At the DFT (PBEsol) level, a single Mo atom adsorbed on Ti(0001) (unreacted with the surface) (remark: the same calculation in r2SCAN+rVV10 missed its lab check; includes a change of the slab's own moment; the program warned about an electronic state; the slab's magnetism may be an artefact) shows a binding energy against the free atom (positive if bound) of 5.60 eV.
At the r²SCAN ΔSCF on r²SCAN+rVV10 geometries level, an O atom (in CO; bonded to C; one of 2 alike) of reacted Cr(CO)6 (split into C4CrO4 (on Ir) and 2 × CO (on Ir)) on pristine Ir(111) (coverage 0.98 per nm²) (remark: its lab check passed, but had no case like this; other products may be lower) shows a core-level O 1s binding energy (from the Fermi level, calibrated to one measured line) of 532.06 eV.
At the LAK on r²SCAN geometries level, an O atom (bonded to 3 In and 1 Ga; 3.26 Å from the defect) at interstitial H (charge +1; as a hydroxyl; nearest metals In at 2.6 Å, In at 2.6 Å, Ga at 2.8 Å, In at 2.8 Å and In at 3.2 Å) in amorphous In-Ga oxide (In:Ga = 3:1) (remark: such values missed their lab check; a learned potential made the glass; includes a lasting rearrangement of the glass) shows a quadrupole coupling C_Q of ¹⁷O of -1.83 MHz.
At the DFT (PBEsol) level, antipolar orthorhombic (Pbca) HfO2 with Si on 12.5% of the cation sites, with the dopants filling adjacent cation planes in turn, normal to the polar phase's c axis (stress-free, Hf28Si4O64 cell) (remark: not checked against measurements) shows a shortest edge of the pseudocubic cell of 4.989 Å, a middle edge of the pseudocubic cell of 5.005 Å and a longest edge of the pseudocubic cell of 5.189 Å.
At the DD-RSH-CAM level, chlorine at an interstitial site (Cl$_\text{i}$) in CdI2-type HfS$_2$ (remark: the guest may have taken a host atom's site) shows a distance from the Cl atom to its nearest neighbour, Hf (charge +1) of 2.61 Å.
At the scalar-relativistic MP2 level, the B–Cd pair (neutral atoms, isolated) (lowest electronic state found, head-on collision, by centre-of-mass energy) (remark: not checked against measurements) shows a distance of closest approach (at 1 eV) of 1.806 Å, a distance of closest approach (at 3 eV) of 1.611 Å, a distance of closest approach (at 10 eV) of 1.341 Å, a distance of closest approach (at 30 eV) of 1.075 Å, a distance of closest approach (at 100 eV) of 0.812 Å and a distance of closest approach (at 300 eV) of 0.605 Å.
At the DFT (PBEsol) level, the O adatom on the (111) surface of Ni (Fm$\bar{3}$m) (unreconstructed, with the A step (close-packed, with a square microfacet), on the vicinal (557) surface with terraces 12.0 Å wide, one O per 7.3 Å of step, with O in the terrace's middle, bonded to 1 Ni of the terrace) shows a height above the unrelaxed terrace of 1.69 Å and a shortest O-Ni distance of 1.65 Å.
At the ωB97X-D3(BJ) level, the activated complex of the insertion VOCl$_3$(g) + SiH$_2$(g) → VO(SiH$_2$Cl)Cl$_2$(g) (singlet path) shows a magnitude of the imaginary frequency of 145 cm-1 and a total Hirshfeld charge on the first reactant's atoms of 0.20 e.
According to DFT (r2SCAN), Cl substituting for Mo at the coincidence interface of tetragonal MoSi2(110) with bcc Ta(110) (one solute atom per 1.06 nm², matched at 3:7 surface cells, rotated by 24.7°, Ta strained by 1.4% and -3.1%) (remark: not checked against measurements; an idealized interface, with no sites tried inside the Ta; a lower, rearranged form isn't counted; the conductor would break within itself first) has a free-surface segregation energy from a substitutional site in bulk MoSi2 (negative if bound) (solute on the MoSi2 fracture surface) of -6.91 eV.
At the DFT (r2SCAN) level, a Zn atom (bonded to 4 O; 3.86 Å from the defect) at an O vacancy (charge +2; the missing O was bonded to 4 Zn; nearest metals Zn at 2.4 Å, Zn at 2.5 Å, Zn at 2.5 Å, Zn at 2.7 Å and Zn at 3.6 Å) in amorphous ternary oxide containing gallium and zinc in a mole ratio of 1 to 5 (remark: such values missed their lab check; a learned potential made the glass) shows a quadrupole coupling C_Q of ⁶⁷Zn of 23.0 MHz and a field-gradient asymmetry η of 0.43.
At the harmonic transition-state theory on RPBE//rev-vdW-DF2 level, the reaction SiClF3* → SiClF2* + F* on Si-terminated PtSi(011) (axes b < a < c) (remark: the reactant is unbound in this method, so this means little) shows a log10 of the forward rate constant in s⁻¹ (200 °C) of 1.0, a log10 of the forward rate constant in s⁻¹ (300 °C) of 2.9 and a log10 of the forward rate constant in s⁻¹ (400 °C) of 4.3.
According to ωB97M-V//ωB97X-D3(BJ), the gas-phase dissociation ZrF4(NH3) → ZrF3(NH3) + F (remark: not checked against measurements) has a bond dissociation energy at 0 K of 6.78 eV.
At the HISS level, a substitutional copper impurity at the indium site (Cu$_\text{In}$) in bixbyite In$_2$O$_3$ (Ia$\bar{3}$) (on the In site with 6 O neighbours at a mean 2.18 Å, net spin 2 μB at charge 0 and 1 μB at charge -1, in a metastable form at charge -1) shows a mass-weighted displacement ΔQ between the charge states (0/-1) of 2.52 amu^½ Å and a largest displacement of an atom between the charge states (0/-1) of 0.30 Å.
According to PW6B95-D3(BJ)//ωB97X-D3(BJ), the gas-phase oxidative addition Ir(CH2CHCH2)(CO)2 + Si2H6 → Ir(CH2CHCH2)(SiH3)2(CO)2 (remark: the same calculation in ωB97M-V missed its lab check on activation energies) has an activation enthalpy at 298 K (from separated reactants, singlet path) of 21.4 kJ/mol.
According to r²SCAN ΔSCF on r²SCAN+rVV10 geometries, a Cl atom (in Cl3Si; bonded to Si; one of 2 alike) of reacted SiCl4 (split into Cl3Si (on N and Si) and Cl (on Si)) on adsorbate-free β-Si$_3$N$_4$(0001) (coverage 0.67 per nm²) (remark: its lab check passed, but had no case like this; the surface is metastable, as it has a lower form; other products may be lower) has a core-level Cl 2p3/2 binding energy (from the vacuum level of the adsorbate-free surface, calibrated to one measured line) of 205.63 eV.
At the r²SCAN on r²SCAN+rVV10 geometries level, reacted AlCl3 (split into AlCl (on W) and 2 × Cl (on W)) on pristine W(110) (coverage 0.88 per nm²) (remark: other products may be lower) shows a work function with the adsorbate of 5.11 eV.
At the r²SCAN+rVV10//rev-vdW-DF2 level, Si$_2$H$_6$* + Br* → SiH$_3$SiH$_2$* + HBr* on Si-terminated TaSi$_2$(10$\bar{1}$2) (remark: not checked against measurements; an adsorbate has partly split) shows a reaction energy (each species adsorbed separately) of 1.22 eV.
According to ωB97M-V//ωB97X-D3(BJ), gaseous SbOCl (name: chlorooxoantimony) has a Sb 5p share of the extra electron's orbital in the relaxed anion of 70 %, a O 2p share of the extra electron's orbital in the relaxed anion of 22 %, a Cl 3p share of the extra electron's orbital in the relaxed anion of 4 % and a root-mean-square radius of the extra electron's orbital in the relaxed anion of 1.9 Å.
At the DFT (PBEsol) level, the band of the antisymmetric Si-C stretch of C bonded to four Si (mixed with the motion of the slab's own bonds; twist of SiH2 bonded to C and Si; one mode per cell) at the reacting site after the step Si2H6(g) → Si2H5* + H* (at the two atoms of one dimer (bare Si and bare C)) on pristine Si(001)(2×1) (2.4 nm² cell) (remark: the product may have lower forms) shows a mean length of the stretching bonds of 1.944 Å.
According to RPBE//r²SCAN+rVV10, a full inhibitor layer of trimethoxy(propyl)silane (bound by Si(nPr)(OMe)3 → SiC5H13O2* + CH3O*) on TiN(100) (clean surface) (1.78 nm² cell, 1.7 molecules per nm²) (remark: r2SCAN+rVV10 missed its lab check on layers' densities and losses; its electronic state is in doubt) has a mean reaction energy per molecule of 0.96 eV and a reaction energy of putting back the most weakly held molecule of 1.68 eV.
According to r²SCAN ΔSCF on r²SCAN+rVV10 geometries, a surface Zn atom (bonded to 3 O, and to O of the adsorbate; 1.4 Å below the adsorbate-free surface's top heavy atom) beside the adsorbed product of the step O-GaEt2* + H2O → O-GaEt(OH)* + C2H6 (earlier: GaEt3 binds at O-H and loses Et as C2H6) on hydroxylated wurtzite ZnO(0001), with 5.6 bridging OH per nm² (coverage 0.92 per nm²) (remark: its lab check passed, but had no case like this; the slab has an unscreened polarization field; the slab's own field lowers the top's lines by roughly 0.2 eV against the substrate's; the product may have lower forms) has a core-level Zn 2p3/2 binding-energy shift (relative to the substrate's own line) of -0.06 eV and an initial-state part of the Zn 2p3/2 shift (relative to the substrate's own line) of -0.22 eV.
According to DFT (r2SCAN), a Ga atom (bonded to 6 O; 3.98 Å from the defect) at interstitial H (charge -1; as H on metal; nearest metals Ga at 1.6 Å, Ga at 2.8 Å, Ga at 2.9 Å, Ga at 3.0 Å and Ga at 3.2 Å) in amorphous Ga2O3 (remark: not checked against measurements; a learned potential made the glass; usually not the lowest form at this charge; without the cell's charged background, about 0.2 eV higher per unit of positive charge; with the core hole its sign may differ) has an initial-state Ga 1s binding-energy shift (relative to its element's mean in the defect-free film) of 0.10 eV and an initial-state Ga 1s binding-energy shift (relative to the same atom without the defect) of -0.21 eV.
According to DFT-LDA, a 3-layer stack of MoSi2N4 in AbBcBbA BcCaCcB AbBcBbA stacking (sites lettered from the bottom, anions in capitals) (remark: not checked against measurements) has a spacing between the facing atomic planes of layers 1 and 2 (from the bottom) of 2.997 Å and a spacing between the facing atomic planes of layers 2 and 3 (from the bottom) of 2.997 Å.
At the a collision-limit estimate on PBE0-D3(BJ) level, the gas-phase reaction BMe2(NH2) → BMe2 + NH2 (remark: not checked against measurements) shows a log10 of an upper bound on the high-pressure rate constant in s⁻¹ (200 °C) of -41.8, a log10 of an upper bound on the high-pressure rate constant in s⁻¹ (300 °C) of -31.2 and a log10 of an upper bound on the high-pressure rate constant in s⁻¹ (400 °C) of -23.6.
According to RPBE//rev-vdW-DF2, the reaction Zr(N(CH3)2)* → Zr(CH3NCH2)* + H* on Si-terminated ZrSi2(021) (axes c < a < b) (remark: the barrier may be too low, as DFT didn't follow the whole path) has an activation barrier from the adsorbed reactant of 1.13 eV.
At the ωB97M-V//ωB97X-D3(BJ) level, the gas-phase dissociative ionization e⁻ + TaCl3(OiPr) → TaCl3 + OiPr⁺ (rearranged) + 2 e⁻ (remark: not checked against measurements; a ground state's spin is unsure; spin-contaminated) shows a thermochemical threshold energy at 0 K of 10.11 eV.
At the TASK on r²SCAN+rVV10 geometries level, an orthorhombic (Pca2_1) Hf$_{0.5}$Zr$_{0.5}$O$_2$(001) ferroelectric capacitor with Mo(110) electrodes at zero bias (8 cation planes thick, ordered alloy, bcc Mo strained to fit the film, abrupt single-domain model, polarization counted from cubic fluorite, with 1/2 O removed and 1/2 N added for each outermost cation at its top interface) (remark: not checked against measurements; such voltages were far off in lab checks, mostly with the wrong sign) shows a built-in voltage (top electron barrier minus bottom, at zero displacement field) of -0.11 V.
According to ωB97M-V//ωB97X-D3(BJ), gaseous OtBu (name: tert-butoxyl radical) has a change in the cation's energy on relaxing from the neutral's geometry (the cation is rearranged) of -4.00 eV and a change in the anion's energy on relaxing from the neutral's geometry of -0.18 eV.
According to rev-vdW-DF2 on r²SCAN+rVV10 geometries, the reaction Al-O + H2 → Al-H + H-O of one molecule with one Al-O bond in Al$_2$O$_3$ glass (lowest found in a search over such bonds) (remark: barely checked against measurements; a learned potential made the glass; probably about 0.2 eV too low, to judge by coupled cluster on molecules; the search is unsure in glasses with a metal; includes a lasting rearrangement of the glass) has a transition-state energy (relative to the free gas and the empty glass) of 0.59 eV.
At the DFT (r2SCAN) level, a Ga atom (with a share of the trapped electrons; neighbours O at 1.87, 1.89 and 1.93 Å; nearest metal In at 2.67 Å; 3.57 Å from the defect) at interstitial H (charge -1; as a hydroxyl; nearest metals Ga at 2.4 Å, In at 2.5 Å, Zn at 2.6 Å, In at 2.6 Å and Ga at 3.5 Å) in amorphous InGaZnO4 (cooled at 3 K/ps) (remark: not checked against measurements; a learned potential made the glass; metals trap two of the electrons, and in HSE06 such forms are almost never as stable as charge +1; includes a lasting rearrangement of the glass; without the cell's charged background, about 0.2 eV higher per unit of positive charge; with the core hole its sign may differ) shows an initial-state Ga 1s binding-energy shift (relative to its element's mean in the defect-free film) of 0.24 eV and an initial-state Ga 1s binding-energy shift (relative to the same atom without the defect) of 0.47 eV.
According to r²SCAN+rVV10, 6.25 cat% Y-doped polar orthorhombic HfO$_2$ (Pca21) with charge-compensating vacancies on 1.56% of the oxygen sites and dopants sequentially filling neighboring cation layers perpendicular to the c axis (stress-free, Hf30Y2O63 cell, single domain, axis 1 the long one and 3 along the polarization as counted from fluorite) (remark: not checked against measurements) has an elastic constant C44 of 91 GPa, an elastic constant C55 of 89 GPa and an elastic constant C66 of 128 GPa.
According to DFT-LDA, anatase TiO2 with 3 Zr for Ti in 8 formula units (one quasi-random cell, stress-free, space group P2, the ideal anatase cell's axes a ≤ b) (remark: the same calculation in PBEsol on the r2SCAN+rVV10 structure missed its lab check) has an optical permittivity along a of 5.92, an optical permittivity along b of 5.92 and an optical permittivity along c of 5.39.